Formula; Symmetry; System; Method; Remark; Result
Sc at the Σ5 (210)[001] symmetric tilt grain boundary of Rh (fcc); -; substitutional at Rh site, 3.1 solute atoms/nm²; DFT (r2SCAN); -; "shortest Sc–Rh interatomic distance 2.83 angstrom; Bader partial charge on the Sc solute 1.64 e; expansion normal to the boundary relative to the clean boundary 0.13 angstrom"
amorphous InGaZnO4 (cooled at 270 K/ps); -; "In atom (bonded to 5 O; to 6 O without the defect; 3.95 Å from the defect) at an O vacancy (charge 0; the missing O was bonded to 2 In and 1 Ga; nearest metals Ga at 1.1 Å, In at 2.0 Å, In at 3.0 Å, Zn at 3.2 Å and In at 3.6 Å)"; HSE06 on r2SCAN geometries; "such values missed their lab check, which had only other elements; a learned potential made the glass; includes a lasting rearrangement of the glass"; ¹¹⁵In NMR quadrupolar coupling parameter C_Q -353 MHz
germanium (Ge); -; substitutional Bi impurity (BiGe), net charge +1 per defect, number density 1 x 10^20/cm^3, scattering by free charge carriers excluded; r2SCAN + T-matrix and Boltzmann transport; this method missed its lab check on dopants that give free carriers; "kL (T = 300 K, boundary scattering length 20 nm) 6.86 W/m-K; kL (T = 300 K, boundary scattering length 100 nm) 13.0 W/m-K; kL (T = 300 K, boundary scattering length 1000 nm) 20.8 W/m-K"
a free-standing (110) film of 8 cation layers cut from polar orthorhombic (Pca21) HfO2; -; polar axis c, with 5 H2O taken up on each face per 36 Å² cell; r2SCAN+rVV10; "not checked against measurements; some molecules are loosely bound and turn easily; sensitive to the arrangement of H"; "layer-averaged bond length for cation layer 7 (layer 1 at the face with the higher vacuum level) 2.121 angstrom; layer-averaged bond length for cation layer 8 (layer 1 at the face with the higher vacuum level) 2.125 angstrom"
electron-induced loss of a singly charged bromine cation from gas-phase SbBr2(NH2) leaving neutral SbBr(NH2) and 2 free electrons; -; -; PBE0-D3(BJ)//ωB97X-D3(BJ); not checked against measurements; thermodynamic threshold energy at 0 K 14.65 eV
SiH3SiH2SiH2* → SiH2SiH2* + SiH3* on the Si-terminated (10-11) surface of hexagonal MoSi2; -; -; optB88-vdW//rev-vdW-DF2; "not checked against measurements; a bond is so stretched that an adsorbate may be little more than its pieces"; ΔE_rxn (species adsorbed separately) -0.76 eV
CH3C(O)2N* → CH3C(O)O* + N* on Cu(111); -; -; rev-vdW-DF2; -; "length of the breaking C-N bond in the transition state 1.89 angstrom; magnitude of the imaginary frequency at the transition state in the rigid-slab approximation 361 cm-1; net Bader charge of the adsorbate at the transition state -1.70 e; zero-point energy correction to the forward activation energy -0.03 eV"
cubic trimolybdenum silicide (Mo3Si); Pm-3n; vacant Mo site (VMo); DFT (r2SCAN); -; "point-defect relaxation volume from a 216-site supercell calculation -6.1 Å3; distance from the vacancy to the nearest Mo atom 2.26 angstrom"
gaseous Si(iBu)Cl2; -; name: dichloro(isobutyl)silicon; PBE0-D3(BJ)//ωB97X-D3(BJ); this method's mean absolute error is over its lab check's limit; AEA 2.07 eV
water-induced Ge–H bond rupture in Ge(SiH3)2(OH)–H, a cluster model for SiGe, in aqueous solution; -; adduct-free direct route in pure H₂O, 3 explicit waters in addition to the reactants; ωB97M-V/C-PCM//B3LYP-D4; "this method missed its lab check; the change with temperature is unreliable; ωB97M-V's barriers for Ge and SiGe are far above those from measured etch rates"; "log₁₀(k_TST/s⁻¹) per bond (pure H₂O, 80 °C) -13.2; log₁₀(k_TST/s⁻¹) per bond (pure H₂O, 160 °C) -9.9"
gas-phase reaction RuCp(dmpd) + H2 → Ru(dmpd)H + CpH; -; dmpd: 2,4-dimethylpentadienyl; r2SCAN-D4//PBE0-D3(BJ); not checked against measurements; reaction enthalpy ΔHr at T = 298 K 283.7 kJ mol⁻¹
amorphous In-Ga-Zn oxide (In:Ga:Zn = 1:3:2); -; O atom (bonded to 2 Ga and 1 Zn at 1.83 to 2.01 Å), defect-free, quenched sample 4; HSE06 on r2SCAN geometries; "such values missed their lab check; a learned potential made the glass"; ¹⁷O C_Q 3.75 MHz
polar orthorhombic (Pca21) ZrO2 with La on 3.12% of the cation sites and F on 1.56% of the anion sites; -; stress-free, one quasi-random Zr31LaO63F cell; r2SCAN+rVV10; -; "effective coordination number of fluorine 2.9; d_mean(F), bond length 2.202 angstrom"
fluorine-terminated m-HfO2(-111) with a F surface density of 18.3 nm⁻²; -; reaction HfBr2* + F* + SiBr4(g) → HfBr3* + SiFBr3(g) at a top Hf atom (originally bonded to already come out onto the surface, 6.3 Å from its site, and has 6 F), 1.31 nm² cell of a rebuilt version of the surface; RPBE//r2SCAN+rVV10; "not checked against measurements; the surface has many rebuilt forms, and lower ones may exist; the surface is metastable, as it has a lower form"; reaction energy of the ligand's uptake -0.08 eV
the gas-phase dissociation Ru(cod)(CO)2 → Ru(CO)2 + cod; -; cod: 1,5-cyclooctadiene; B2GP-PLYP-D3(BJ)//ωB97X-D3(BJ); not checked against measurements; bond dissociation energy D_0 2.99 eV
cubic scandia; -; scandium–oxygen divacancy (VSc–VO), ground-state structure at each charge state q; DD-r2SCAN; not checked against measurements; "relaxation volume for q = -2, EF at the VBM 6.6 Å3; relaxation volume at charge -2, Fermi level at the bottom of the conduction band 4.0 Å3"
bare, unpassivated (101) surface of the anatase polymorph of TiO2; -; Cl atom (bonded to Ti of the surface) of the adsorbed product of the step MoO2Cl* → MoO2* + Cl* (earlier: MoO2Cl2 dissociates at its bond to Cl), adsorbed at an areal density of 0.86/nm²; r2SCAN ΔSCF on r2SCAN+rVV10 geometries; "not checked against measurements; the product may have lower forms"; "Cl 2p3/2 core-level shift with respect to Mo-bound Cl in gaseous MoO2Cl2 -3.46 eV; Cl 2p3/2 initial-state shift vs. Mo-bound Cl in MoO2Cl2(g) -1.78 eV; final-state term of ΔBE(Cl 2p3/2) vs. gas-phase MoO2Cl2 (reference Cl bonded to Mo) -1.68 eV"
one Re atom on free-standing graphene with a Stone-Wales defect; -; -; rev-vdW-DF2 on r2SCAN+rVV10 geometries; not checked against measurements; activation energy for penetration of the sheet from the site where it lands 3.09 eV
scission of CH3CH2CH2* into CH3CH2CH* and H* on γ-TiAl(110) terminated by Al; -; -; rev-vdW-DF2; not checked against measurements; ΔE_rxn (species adsorbed separately) -0.58 eV
the reaction W(CH3)4* → W(CH3)3* + CH3* on Si-terminated tetragonal WSi2(112); -; -; rev-vdW-DF2; "this method missed its lab check; no saddle, as the path falls straight to the products"; peak energy of the proposed reaction pathway with respect to the adsorbed reactant 0.07 eV
dissociative electron capture by gaseous SbH2F to give SbH2⁻ and atomic fluorine; -; -; ωB97M-V//ωB97X-D3(BJ); not checked against measurements; thermodynamic threshold energy at 0 K 2.98 eV
missing O atom near the SiO2-on-Si3N4 interface; -; 5.1 Å from interface 1 in a-SiO2, coordinated by 2 Si; DFT (r2SCAN); "one site in one model; includes a wider rearrangement of the stack; not converged with the cell's size; the same calculation in HSE06 missed its lab check"; trap energy ET − EV for the +2/0 transition, with respect to the a-Si3N4 valence band 0.44 eV
reaction AlH(CH=CH2)(g) + e⁻ → AlH⁻(g) + C2H3(g); -; -; r2SCAN-D4//ωB97X-D3(BJ); not checked against measurements; thermodynamic threshold energy at 0 K 2.03 eV
clean Si(001)-2×1; -; "reaction PH3(g) → PH2* + H* (dissociative adsorption; PH2 goes to the Si atom and H to the Ge atom) at neighbouring atoms of two dimers in one row (bare Si and bare Ge), 2.36 nm² cell"; r2SCAN+rVV10; a state with two lone dangling bonds may have a lower, spin-polarized form; "length of the newly formed P-Si bond in the product 2.27 angstrom; length of the newly formed H-Ge bond in the product 1.53 angstrom"
non-crystalline In–Ga–Zn oxide with [In]:[Ga]:[Zn] = 2:1:2; -; "H atom (neighbours Ga at 1.71 Å (which has 4 O), In at 2.12 Å (5 O); nearest O at 2.56 and 2.61 Å) at an O vacancy holding one H (charge +1; as H on metal; the missing O was bonded to 3 In and 1 Ga; nearest metals Ga at 1.9 Å, In at 2.2 Å, In at 2.4 Å, In at 2.5 Å and Ga at 3.4 Å)"; LAK on r2SCAN geometries; "such values missed their lab check, which had only other elements; a learned potential made the glass"; "C_Q (e²qQ/h) of ²H 0.043 MHz; EFG asymmetry parameter η 0.57"
Ti(CH3)Cl* → TiCl* + CH3* on TiSi2(021) (C49, Si-term., a < c < b); -; -; r2SCAN+rVV10//rev-vdW-DF2; "the same calculation in rev-vdW-DF2 missed its lab check; the barrier may be too low, as DFT didn't follow the whole path"; activation energy from the adsorbed reactant 0.16 eV
the third transition state in the aqueous cleavage of the Si-O bond of Si(OH)3-OAl(OH)2(H2O) (a cluster model of a silicate of Al) by HF; -; "3 further explicit waters, etchant at 1 mol/L, associative path; at this point: H transfer"; B3LYP-D4/C-PCM; -; "Si–O_LG distance (LG: leaving group) 1.675 angstrom; magnitude of the imaginary vibrational frequency 448 cm-1"
glassy Ga2O3; -; O atom (bonded to 3 Ga at 1.85 to 1.94 Å), quenched sample no. 3, free of defects; r2SCAN with semicore states; "such values missed their lab check; a learned potential made the glass"; ¹⁷O C_Q 4.82 MHz
gas-phase dissociation ZrMe(OMe) → ZrMe + OCH3; -; -; PBE0-D3(BJ)//ωB97X-D3(BJ); "not checked against measurements; a ground state's spin is unsure"; bond dissociation energy D_0 4.94 eV
the gas-phase dissociative electron attachment e⁻ + CrO2Br2 → CrOBr2⁻ + O; -; -; r2SCAN-D4//ωB97X-D3(BJ); "not checked against measurements; the double hybrid and the other functionals disagree"; thermodynamic threshold energy at 0 K 2.04 eV
bond-breaking step that turns adsorbed CHNH2 into adsorbed CHNH plus hydrogen adatom on Al/Rh-terminated RhAl(110); -; -; harmonic transition-state theory on RPBE//rev-vdW-DF2; -; "log10(kf/s⁻¹) at 200 °C 5.8; log10(kf/s⁻¹) at 300 °C 7.1; log10(kf/s⁻¹) at 400 °C 8.0; log10 kb (s⁻¹ per site, unit coverages) at 300 °C 5.5"
dissociation of an isolated CH3I molecule into CH3 and I⁻ upon capture of a free electron; -; -; B2GP-PLYP-D3(BJ)//ωB97X-D3(BJ); not checked against measurements; thermodynamic threshold energy at 0 K -0.64 eV